DFT results

ωB97M-V/SMD//B3LYP-D4 gives the first intermediate in the aqueous cleavage of the Si-O bond of Si(OH)2F-OSiH3 (a cluster model of SiO2) by water (helped by NH4⁺) (3 further explicit waters, etchant at 1 mol/L, associative path; at this point: adduct) a Wiberg bond index of the Si–O bond to the leaving group of 0.69, an intrinsic atomic orbital (IAO) charge on the Si center of 1.93 e and an IAO atomic charge on the departing O atom of -1.02 e. detailed balance with unit sticking on optB88-vdW//rev-vdW-DF2 gives HCHO adsorbed on Al/Ir-terminated IrAl(110) (remark: the same calculation in rev-vdW-DF2 missed its lab check on binding energies) a desorption rate constant at 200 °C, log10(k/s⁻¹) of 4.3, a desorption rate constant at 300 °C, log10(k/s⁻¹) of 6.6 and a desorption rate constant at 400 °C, log10(k/s⁻¹) of 8.2. HSE06 on r²SCAN geometries gives an O atom (bonded to 1 In, 1 Ga and 1 Zn; 3.80 Å from the defect) at interstitial H (charge -1; as a hydroxyl; nearest metals In at 2.6 Å, In at 2.6 Å, Ga at 2.7 Å, Zn at 2.8 Å and In at 3.1 Å) in amorphous oxide with a metal composition of In:Ga:Zn = 3:1:2 (remark: such values missed their lab check; a learned potential made the glass; it may ionize in a larger cell; metals trap two of the electrons, and in HSE06 such forms are almost never as stable as charge +1) an electric quadrupole coupling constant C_Q of the O-17 nucleus of 4.38 MHz. rev-vdW-DF2 gives conversion of surface-bound cyclo[CH(O)CH2CH2CHCHCH] to cyclo[CH(O)CH2CHCHCHCH] by O adatoms, with OH* as co-product, on Rh(111) (remark: this method missed its lab check) a barrier height from the separately adsorbed reactants of 1.31 eV. PBE0-D3(BJ) on r²SCAN+rVV10 geometries predicts that one NO molecule in methyl-terminated OSG (SiCOH) with Me/Si ≈ 0.67 (Si27C18O45H54 cell) (at one supercell's bottleneck, with a closest O–H contact of 2.47 Å and its centre 1.58 Å from the nearest atom of the empty host) (remark: not checked against measurements; the glass is a bond-switching model; the search can miss sites where the gas takes an electron or reacts) has an activation energy for permeation, from the gas phase to the top of the easiest path through the glass of 0.17 eV and a bottleneck energy of the easiest diffusion path through the glass, relative to the most stable site of 0.43 eV. HSE06-D3(BJ)//r²SCAN+rVV10 predicts that the reaction N-H* + Hf(NMe2)4 → N-Hf(NMe2)3* + HNMe2 (Hf(NMe2)4 = tetrakis(dimethylamido)hafnium) at a full inhibitor layer of HCOOH (bound by HCOOH + NH2* → CHO2* + NH3; 4.3 per nm²), less one molecule per cell, on amorphous Si3N4 with 4.3 NH2 and 4.3 NH per nm² (1.16 nm² cell) (remark: not checked against measurements; an unconfirmed saddle; its edge-sharing tetrahedra may be unusually reactive; one patch of a glass that a learned potential made; the slab has a lower form) has an apparent barrier (transition state vs. separated reactants) of -0.34 eV, an ETS − EIS, with the adsorbed state as initial state (IS) of 0.78 eV and a change in transition-state energy due to the inhibitor (inhibited − uninhibited, most favorable site on each) of 0.59 eV. harmonic transition-state theory on r²SCAN+rVV10//rev-vdW-DF2 predicts that the reaction SiCl2I2* → SiClI2* + Cl* on Si/Ti-terminated C54-TiSi2(131) (axes a < b < c) (remark: the same calculation in rev-vdW-DF2 missed its lab check on barriers; it probably has a faster way to split) has a common logarithm of the rate constant of the back reaction in s⁻¹ per site, at 300 °C and unit coverages of -0.2 and a log10 of the fraction of gas-phase collisions with the surface that lead to reaction at 300 °C of 0.0. LDA on r²SCAN+rVV10 geometries predicts that (001)-oriented o-ZrO2 (Pca2_1) between two shorted SrVO3(001) electrodes terminated by VO2 planes (8 cation planes thick, cubic perovskite SrVO3 strained to fit the film, abrupt single-domain model, polarization counted from cubic fluorite) (remark: not checked against measurements; the electrode is strained by up to 6.3%; an electrode reconstructed; sensitive to spin) has an out-of-plane electric field E_film (negative if opposed to the polarization P) of 6.1 MV/cm. r²SCAN-D4//ωB97X-D3(BJ) predicts that the splitting of a free CClI3 molecule into neutral CI3 and Cl fragments (remark: not checked against measurements) has a bond strength (BDE, 0 K) of 2.60 eV. PBE0-D3(BJ)//ωB97X-D3(BJ) gives the gas-phase dissociative electron attachment e⁻ + Mo(EtCp)2H → Mo(EtCp)2 + H⁻ (remark: not checked against measurements) a thermochemical onset at 0 K of 1.99 eV. RPBE + defect scattering theory predicts that Ta on Au's site in Au in Fm-3m has a dρ_0/dc (c → 0) of 15.3 μΩ cm per at.%. rev-vdW-DF2 gives CH3CCCCH2* → CH3CCCCH* + H* on Mo(110) a r(C···H) of the scissile bond in the transition structure of 1.46 Å, a ν_imag of the transition state (magnitude, slab frozen) of 986 1/cm, a net adsorbate charge at the transition state from Bader analysis of -1.97 e and a ZPE correction to Ea,fwd of -0.16 eV.